amorphous phase of In-Ga-Zn-O with 1:3:6 cation stoichiometry, O atom (bonded to 4 Zn; 3.25 Å from the defect) at interstitial H (charge -1; as a hydroxyl; nearest metals Zn at 2.6 Å, Zn at 2.7 Å, Zn at 2.9 Å, Ga at 3.0 Å and In at 3.2 Å) by r²SCAN (remark: not checked against measurements; a learned potential made the glass; it may ionize in a larger cell; metals trap two of the electrons, and in HSE06 such forms are almost never as stable as charge +1; without the cell's charged background, about 0.2 eV higher per unit of positive charge; with the core hole its sign may differ) → initial-state O 1s binding energy relative to the average for oxygen in the defect-free film 0.18 eV, defect-induced initial-state shift in the O 1s binding energy of the same atom 0.03 eV
amorphous In-Zn mixed oxide with a molar In-to-Zn ratio of 1:2, O atom (bonded to 4 Zn; 3.51 Å from the defect) at an O vacancy with one H 2.5 Å away (charge -1; as H on metal; the missing O was bonded to 1 In and 3 Zn; the metals nearest to the vacant site are In at 1.6 Å, Zn at 1.8 Å, Zn at 1.8 Å, Zn at 2.1 Å and In at 3.4 Å) by r²SCAN (remark: not checked against measurements; a learned potential made the glass; it may ionize in a larger cell; metals trap two of the electrons, and in HSE06 such forms are almost never as stable as charge +1; without the cell's charged background, about 0.2 eV higher per unit of positive charge; with the core hole its sign may differ) → initial-state O 1s binding energy relative to the average for oxygen in the defect-free film -0.21 eV, defect-induced initial-state shift in the O 1s binding energy of the same atom 0.05 eV
amorphous In-Ga-Zn oxide (In:Ga:Zn = 2:3:1), O atom (bonded to 1 In and 2 Ga; 3.48 Å from the defect) at an O vacancy (charge +2; the missing O was bonded to 2 Ga and 1 Zn; nearest metals Ga at 1.7 Å, Ga at 2.3 Å, Zn at 2.5 Å, Ga at 3.4 Å and Zn at 3.7 Å) by r²SCAN (remark: not checked against measurements; a learned potential made the glass; includes a lasting rearrangement of the glass; without the cell's charged background, about 0.2 eV higher per unit of positive charge; with the core hole its sign may differ) → initial-state O 1s binding energy relative to the average for oxygen in the defect-free film -0.16 eV, defect-induced initial-state shift in the O 1s binding energy of the same atom 0.07 eV
amorphous In-Zn oxide (In:Zn = 2:1), O atom (bonded to 3 In and 1 Zn; 3.40 Å from the defect) at interstitial H (charge -1; as a hydroxyl; nearest metals Zn at 2.3 Å, Zn at 2.4 Å, Zn at 2.7 Å, In at 2.7 Å and In at 3.0 Å) by r²SCAN (remark: not checked against measurements; a learned potential made the glass; it may ionize in a larger cell; metals trap two of the electrons, and in HSE06 such forms are almost never as stable as charge +1; without the cell's charged background, about 0.2 eV higher per unit of positive charge; with the core hole its sign may differ) → initial-state O 1s binding energy relative to the average for oxygen in the defect-free film 0.17 eV, defect-induced initial-state shift in the O 1s binding energy of the same atom 0.03 eV
amorphous In-Zn oxide (In:Zn = 1:1), O atom (bonded to 2 In and 1 Zn; to 2 In and 2 Zn without the defect; 3.47 Å from the defect) at an O vacancy (charge +2; the missing O was bonded to 1 In and 3 Zn; nearest metals In at 1.9 Å, Zn at 2.2 Å, Zn at 2.6 Å, Zn at 3.0 Å and Zn at 3.3 Å) by r²SCAN (remark: not checked against measurements; a learned potential made the glass; includes a lasting rearrangement of the glass; without the cell's charged background, about 0.2 eV higher per unit of positive charge; with the core hole its sign may differ) → initial-state O 1s binding energy relative to the average for oxygen in the defect-free film -0.25 eV, defect-induced initial-state shift in the O 1s binding energy of the same atom -0.38 eV
amorphous phase of In-Ga-Zn-O with 2:1:2 cation stoichiometry, O atom (bonded to 3 In and 1 Zn; 3.31 Å from the defect) at an O vacancy (charge +2; the missing O was bonded to 3 In; nearest metals In at 2.3 Å, In at 2.4 Å, In at 2.5 Å, Zn at 3.2 Å and In at 3.4 Å) by r²SCAN (remark: not checked against measurements; a learned potential made the glass; includes a lasting rearrangement of the glass; without the cell's charged background, about 0.2 eV higher per unit of positive charge; with the core hole its sign may differ) → initial-state O 1s binding energy relative to the average for oxygen in the defect-free film 0.48 eV, defect-induced initial-state shift in the O 1s binding energy of the same atom 0.44 eV
amorphous phase of In-Ga-Zn-O with 1:1:2 cation stoichiometry, O atom (bonded to 2 In and 2 Zn; to 2 In and 1 Zn without the defect; 3.96 Å from the defect) at an O vacancy holding two H (charge +2; as one H on metal and a hydroxyl; the missing O was bonded to 2 In and 2 Zn; nearest metals Zn at 1.9 Å, In at 2.2 Å, In at 2.5 Å, Zn at 2.6 Å and Ga at 3.3 Å) by r²SCAN (remark: not checked against measurements; a learned potential made the glass; without the cell's charged background, about 0.2 eV higher per unit of positive charge; with the core hole its sign may differ) → initial-state O 1s binding energy relative to the average for oxygen in the defect-free film 0.32 eV, defect-induced initial-state shift in the O 1s binding energy of the same atom 0.91 eV
amorphous In-Ga-Zn oxide (In:Ga:Zn = 2:1:3), O atom (neighbours Ga at 1.88 Å (which has 4 O), In at 2.18 Å (5 O), In at 2.25 Å (4 O), In at 2.34 Å (5 O); 2.6 Å from the defect) at an O vacancy (charge 0; the missing O was bonded to 3 In; nearest metals In at 1.9 Å, In at 2.0 Å, In at 2.6 Å, Ga at 2.7 Å and Ga at 3.2 Å) by r²SCAN (remark: not checked against measurements; a learned potential made the glass; with the core hole its sign may differ) → initial-state O 1s binding energy relative to the average for oxygen in the defect-free film 0.19 eV, defect-induced initial-state shift in the O 1s binding energy of the same atom 0.23 eV
amorphous In-Zn mixed oxide with a molar In-to-Zn ratio of 1:5, O atom (bonded to 1 In and 3 Zn; 2.87 Å from the defect) at an O vacancy with one H 2.6 Å away (charge +1; as H on metal; the missing O was bonded to 1 In and 3 Zn; the metals nearest to the vacant site are Zn at 2.4 Å, Zn at 2.6 Å, Zn at 2.7 Å, In at 2.9 Å and Zn at 3.1 Å) by r²SCAN (remark: not checked against measurements; a learned potential made the glass; includes a lasting rearrangement of the glass; without the cell's charged background, about 0.2 eV higher per unit of positive charge; with the core hole its sign may differ) → initial-state O 1s binding energy relative to the average for oxygen in the defect-free film -0.25 eV, defect-induced initial-state shift in the O 1s binding energy of the same atom -0.25 eV
amorphous Ga-Zn mixed oxide with a molar Ga-to-Zn ratio of 1:5, O atom (neighbours Ga at 1.81 Å (which has 4 O), Zn at 1.87 Å (4 O), Zn at 1.91 Å (4 O); 3.98 Å from the defect) at an O vacancy holding one H (charge +1; as H on metal; the missing O was bonded to 4 Zn; nearest metals Zn at 1.6 Å, Zn at 2.0 Å, Zn at 2.1 Å, Zn at 2.9 Å and Zn at 3.5 Å) by r²SCAN (remark: not checked against measurements; a learned potential made the glass; without the cell's charged background, about 0.2 eV higher per unit of positive charge; with the core hole its sign may differ) → initial-state O 1s binding energy relative to the average for oxygen in the defect-free film -0.34 eV, defect-induced initial-state shift in the O 1s binding energy of the same atom -0.41 eV
amorphous In-Ga mixed oxide with a molar In-to-Ga ratio of 1:5, O atom (bonded to 1 In and 2 Ga; 3.74 Å from the defect) at interstitial H (charge -1; as a hydroxyl; nearest metals Ga at 2.4 Å, Ga at 2.7 Å, In at 2.7 Å, Ga at 2.8 Å and In at 3.2 Å) by r²SCAN (remark: not checked against measurements; a learned potential made the glass; it may ionize in a larger cell; metals trap two of the electrons, and in HSE06 such forms are almost never as stable as charge +1; without the cell's charged background, about 0.2 eV higher per unit of positive charge; with the core hole its sign may differ) → initial-state O 1s binding energy relative to the average for oxygen in the defect-free film 0.04 eV, defect-induced initial-state shift in the O 1s binding energy of the same atom -0.08 eV
amorphous Ga-Zn oxide (Ga:Zn = 1:2), O atom (bonded to 2 Ga and 2 Zn; 2.74 Å from the defect) at an O vacancy (charge 0; the missing O was bonded to 1 Ga and 3 Zn; nearest metals Ga at 1.4 Å, Zn at 1.6 Å, Zn at 2.2 Å, Zn at 2.3 Å and Zn at 3.2 Å) by r²SCAN (remark: not checked against measurements; a learned potential made the glass; with the core hole its sign may differ) → initial-state O 1s binding energy relative to the average for oxygen in the defect-free film -0.09 eV, defect-induced initial-state shift in the O 1s binding energy of the same atom -0.21 eV
a-InGaZnO4, O atom (bonded to 3 In; 2.67 Å from the defect) at an O vacancy with one H 2.3 Å away (charge +1; as H on metal; the missing O was bonded to 1 In, 1 Ga and 2 Zn; the metals nearest to the vacant site are Ga at 2.0 Å, Zn at 2.2 Å, Zn at 2.4 Å, In at 3.0 Å and Ga at 3.1 Å) by r²SCAN (remark: not checked against measurements; a learned potential made the glass; without the cell's charged background, about 0.2 eV higher per unit of positive charge; with the core hole its sign may differ) → initial-state O 1s binding energy relative to the average for oxygen in the defect-free film -0.26 eV, defect-induced initial-state shift in the O 1s binding energy of the same atom 0.03 eV
amorphous phase of In-Ga-Zn-O with 1:2:1 cation stoichiometry, O atom (bonded to 1 In and 2 Ga; 2.89 Å from the defect) at an O vacancy holding one H (charge +1; as H on metal; the missing O was bonded to 1 In, 1 Ga and 1 Zn; nearest metals Ga at 1.8 Å, Zn at 2.3 Å, In at 2.6 Å, Ga at 3.2 Å and Zn at 3.3 Å) by r²SCAN (remark: not checked against measurements; a learned potential made the glass; without the cell's charged background, about 0.2 eV higher per unit of positive charge; with the core hole its sign may differ) → initial-state O 1s binding energy relative to the average for oxygen in the defect-free film 0.18 eV, defect-induced initial-state shift in the O 1s binding energy of the same atom -0.04 eV
a-Ga2O3, O atom (bonded to 3 Ga; 2.89 Å from the defect) at an O vacancy (charge +2; the missing O was bonded to 3 Ga; nearest metals Ga at 1.9 Å, Ga at 2.4 Å, Ga at 2.7 Å, Ga at 3.0 Å and Ga at 3.2 Å) by r²SCAN (remark: not checked against measurements; a learned potential made the glass; without the cell's charged background, about 0.2 eV higher per unit of positive charge; with the core hole its sign may differ) → initial-state O 1s binding energy relative to the average for oxygen in the defect-free film 0.27 eV, defect-induced initial-state shift in the O 1s binding energy of the same atom 0.26 eV
amorphous In-Ga-Zn oxide (In:Ga:Zn = 10:1:1), O atom (bonded to 4 In; 2.74 Å from the defect) at an O vacancy (charge 0; the missing O was bonded to 4 In; nearest metals In at 1.4 Å, In at 2.1 Å, In at 2.2 Å, In at 2.5 Å and In at 3.8 Å) by r²SCAN (remark: not checked against measurements; a learned potential made the glass; it may ionize in a larger cell; with the core hole its sign may differ) → initial-state O 1s binding energy relative to the average for oxygen in the defect-free film 0.10 eV, defect-induced initial-state shift in the O 1s binding energy of the same atom -0.13 eV